Formula  Space group  System  Method  Remark  Result
asymmetric 52.2° grain boundary (5 -11 3)/(-5 -9 7) (Σ31) in CsCl-type NiAl  -  -  PBEsol + Landauer transport  the same calculation in r2SCAN missed its lab check on pure metals' clean boundaries; may depend on the cell's size; a form of nearly equal energy has another resistance; may not be converged  specific resistance 0.653 fΩ m²; mean electron reflection probability (incident from the (5 -11 3) grain) 39.5 %; mean electron reflection probability (incident from the (-5 -9 7) grain) 41.9 %; Landauer conductance per area 0.6228 ×10¹⁵ S/m²
wurtzite AlN with Zn on 8.33% of the cation sites and Si on 8.33% of the cation sites  -  (0001) film at -1% biaxial strain, one quasi-random Al40Zn4Si4N48 cell, lowest unconstrained path found for polarization reversal in 48 formula units  HSE06 on r2SCAN+rVV10 geometries  not checked against measurements  switching barrier 90.4 meV per formula unit
N(CH3)2* + SiI* formation from SiIN(CH3)2* on the (210) plane of TiSi with a terminating Si layer (unit cell edges b < c < a)  -  -  harmonic transition-state theory on rev-vdW-DF2  this method missed its lab check on barriers  log10 of the forward rate constant in s⁻¹ (200 °C) 4.4; log10 of the forward rate constant in s⁻¹ (300 °C) 6.0; log10 of the forward rate constant in s⁻¹ (400 °C) 7.2; log10 of the backward rate constant in s⁻¹ (300 °C, per site at unit coverages) 10.5
SiCl2N(CH3)2* → N(CH3)2* + SiCl2* reaction on silicon-terminated IrSi(011) (axes b < a < c)  -  -  harmonic transition-state theory on rev-vdW-DF2  this method missed its lab check on barriers  log10 of the forward rate constant in s⁻¹ (200 °C) 8.4; log10 of the forward rate constant in s⁻¹ (300 °C) 9.3; log10 of the forward rate constant in s⁻¹ (400 °C) 9.9; log10 of the backward rate constant in s⁻¹ (300 °C, per site at unit coverages) 8.8
gaseous HfCl2(NEtMe)  -  name: dichloro(ethylmethylamido)hafnium  ωB97M-V//ωB97X-D3(BJ)  -  Hf 5d share of the extra electron's orbital in the relaxed anion 48 %; Hf 6s share of the extra electron's orbital in the relaxed anion 44 %; share of the extra electron's orbital in the relaxed anion that lies outside the free atoms' occupied shells 6 %; root-mean-square radius of the extra electron's orbital in the relaxed anion 2.1 Å
CaZn2  Imma, no. 74  r2SCAN structure, axes a < b < c  LAK + Boltzmann transport with a constant mean free path  not checked against measurements  transverse orbital magnetoresistance Δρ/ρ (averaged over three axes, with field times mean free path at 100 T nm) 2.7 %; transverse orbital magnetoresistance Δρ/ρ (averaged over three axes, with field times mean free path at 1000 T nm) 55 %; longitudinal orbital magnetoresistance Δρ/ρ (averaged over three axes, with field times mean free path at 100 T nm) 1.7 %; longitudinal orbital magnetoresistance Δρ/ρ (averaged over three axes, with field times mean free path at 1000 T nm) 24 %
(100) face of bare copper  -  ordered monolayer of the phosphonic acid C4H11O3P (R-PO(OH)2 → RPO3H* + ½ H2, R = butyl), 3.94 molecules per nm², 1 per cell  BEEF-vdW on rev-vdW-DF2 geometries  not checked against measurements  reaction energy per molecule (from the uncoated surface and the gas, negative if favourable) -1.45 eV; work function of the uncoated surface 4.73 eV
reaction SnCl3(O2CH)(g) + e⁻ → SnCl3⁺(g) + O2CH(g) + 2e⁻  -  -  ωB97M-V//ωB97X-D3(BJ)  not checked against measurements  thermochemical threshold energy at 0 K 12.33 eV
Mo(PF3)4* → Mo(PF3)3* + PF3* on Si-terminated Mo3Si(110)  -  -  optB88-vdW//rev-vdW-DF2  the same calculation in rev-vdW-DF2 missed its lab check  activation barrier from the adsorbed reactant 0.83 eV
CoI2* → CoI* + I* on Co(0001)  -  -  harmonic transition-state theory on optB88-vdW//rev-vdW-DF2  the same calculation in rev-vdW-DF2 missed its lab check on barriers; no saddle was found on the path  log10 of the forward rate constant in s⁻¹ (200 °C) 11.4; log10 of the forward rate constant in s⁻¹ (300 °C) 11.8; log10 of the forward rate constant in s⁻¹ (400 °C) 12.1; log10 of the backward rate constant in s⁻¹ (300 °C, per site at unit coverages) 12.1
surface reaction CHC_ads → CH_ads + C_ads over Mo(110)  -  -  harmonic transition-state theory on r2SCAN+rVV10//rev-vdW-DF2  the same calculation in rev-vdW-DF2 missed its lab check on barriers  log10 of the forward rate constant in s⁻¹ (200 °C) -0.3; log10 of the forward rate constant in s⁻¹ (300 °C) 2.1; log10 of the forward rate constant in s⁻¹ (400 °C) 3.8; log10 of the backward rate constant in s⁻¹ (300 °C, per site at unit coverages) 0.6
a shorted capacitor of tetragonal (P4mm) BaTiO3 (001) between Pt(001) electrodes  -  13 cation planes thick, ending in TiO2, fcc Pt strained to fit the film, abrupt single-domain model, planes counted from the interface that the polarization points away from  r2SCAN+rVV10  not checked against measurements  mean cation Bader charge in cation plane 13 2.13 e
4-layer WS2 slab with the stacking sequence AbA-BaB-AbA-BaB  -  sites lettered from the bottom, anions in capitals  rev-vdW-DF2 with spin-orbit coupling  not checked against measurements  mean electrostatic potential at layer 2's atoms minus layer 1's (from the bottom) 8.1 mV; mean electrostatic potential at layer 3's atoms minus layer 2's (from the bottom) 0.0 mV; mean electrostatic potential at layer 4's atoms minus layer 3's (from the bottom) -8.1 mV
the gas-phase dissociative electron attachment e⁻ + GaCl2(dmp) → GaCl2⁻ + dmp  -  dmp: 3-dimethylaminopropyl  r2SCAN-D4//ωB97X-D3(BJ)  not checked against measurements  thermochemical threshold energy at 0 K 0.96 eV
gaseous La(SiH3)Cl2  -  name: dichloro(silyl)lanthanum  r2SCAN-D4//ωB97X-D3(BJ)  not checked against measurements  vertical ionization energy 8.24 eV; adiabatic ionization energy 7.44 eV; vertical electron affinity 1.45 eV; adiabatic electron affinity 1.62 eV; anion vertical detachment energy 1.71 eV
InAl7N8  Cm  Ge on Al's site, an ordered alloy, on the 4b site with 4 N neighbours at a mean 1.89 Å, with the pure elements as reservoirs  rev-vdW-DF2 with HSE06 band edges  not checked against measurements  formation energy with Fermi level in mid gap 2.60 eV; most stable charge with Fermi level in mid gap 1 e